Computed values

intermetallic BaMg11 in I41/amd / DFT-r2SCAN / Ba 5p PDOS per atom integrated over occupied states: 6.0 / centre of gravity of the occupied Ba 5p states with respect to the Fermi energy: -13.95 eV
Sc2PTe in R3m / DFT-r2SCAN / Te 5p PDOS per atom integrated over occupied states: 4.6 / centre of gravity of the occupied Te 5p states with respect to the Fermi energy: -3.55 eV
RbMgCl3·6H2O in C2/c / DFT-r2SCAN / Rb 4p PDOS per atom integrated over occupied states: 6.0 / Rb 4p-band center vs. VBM (occupied states): -8.08 eV / O 2p PDOS per atom integrated over occupied states: 5.1 / O 2p-band center vs. VBM (occupied states): -3.38 eV / H 1s PDOS per atom integrated over occupied states: 0.4 / H 1s-band center vs. VBM (occupied states): -6.19 eV
PbBi6S10 (lead bismuth sulfide) in R-3m / r²SCAN+rVV10 / S 3p PDOS per atom integrated over occupied states: 4.6 / S 3p-band center vs. VBM (occupied states): -2.40 eV
intermetallic SrAl3 in Pmmn / DFT-r2SCAN / Al 3p PDOS per atom integrated over occupied states: 2.3 / centre of gravity of the occupied Al 3p states with respect to the Fermi energy: -3.02 eV
CsK2CuS2 (cesium potassium copper sulfide) in Pnnm / r²SCAN+rVV10 / S 3p PDOS per atom integrated over occupied states: 5.3 / S 3p-band center vs. VBM (occupied states): -1.65 eV
intermetallic HfCu3 in Pmmn / DFT-r2SCAN / Hf 5d PDOS per atom integrated over occupied states: 3.4 / centre of gravity of the occupied Hf 5d states with respect to the Fermi energy: -2.75 eV / Cu 3d PDOS per atom integrated over occupied states: 9.7 / centre of gravity of the occupied Cu 3d states with respect to the Fermi energy: -3.46 eV
Ba2ScPd4Sb3 (barium scandium palladium antimonide) in P-4m2 / DFT-r2SCAN / Sb 5s PDOS per atom integrated over occupied states: 1.6 / centre of gravity of the occupied Sb 5s states with respect to the Fermi energy: -9.75 eV / Sb 5p PDOS per atom integrated over occupied states: 3.9 / centre of gravity of the occupied Sb 5p states with respect to the Fermi energy: -3.07 eV